formula; system; functional; remark; result
OH-terminated α-cristobalite SiO2(101) bearing 4.9 single Si–OH groups per square nanometer; "C atom (in C9H24N3Zr; bonded to 3 H and N; 3.9 Å above the adsorbate-free surface's top heavy atom; one of 2 alike) of the adsorbed product of the step O-H* + Zr(NEtMe)4 → O-Zr(NEtMe)3* + HNEtMe, coverage = 0.61/nm2"; r2SCAN+rVV10; the product may have lower forms; "shortest bond length C-H 1.09 Å; longest bond length C-H 1.10 Å; bond length C-N 1.45 Å"
adsorbate-free Ru (0001) facet; "C atom (in C2H6N; bonded to 3 H and N; one of 2 alike) of reacted W(NtBu)2(NMe2)2 (split into C10H24N3W (on Ru) and C2H6N (on Ru)), coverage = 0.63/nm2"; r2SCAN+rVV10; other products may be lower; "shortest bond length C-H 1.09 Å; longest bond length C-H 1.14 Å; bond length C-N 1.43 Å; height above the adsorbate-free surface's top heavy atom 2.6 Å"